First-principles data

| Formula | Space group | System | Method | Calculated band gap energy E$_{g}$ of the photodiode material [eV] |
|---|---|---|---|---|
| MgAl$_{2}$Te$_{4}$ | P-42m, tetragonal | wavelength: 430, thickness: 400, diameter: 20, bias: 0.8, gap: HSE06, bands: semilocal | HSE06, with r2SCAN's spin-orbit correction | 2.16 |
| double perovskite Ba$_{2}$InSbO$_{6}$ | - | wavelength: 266, thickness: 1200, diameter: 40, bias: 3, gap: HSE06, bands: semilocal | HSE06, with r2SCAN's spin-orbit correction | 2.71 |
| Sc3InO6 | Ibca | wavelength: 193, thickness: 1200, diameter: 40, bias: 3, gap: HSE06, bands: semilocal | HSE06, with r2SCAN's spin-orbit correction | 4.99 |
| ZnS | P6$_{3}$mc, hexagonal | - | HSE06, without spin-orbit coupling | 3.29 |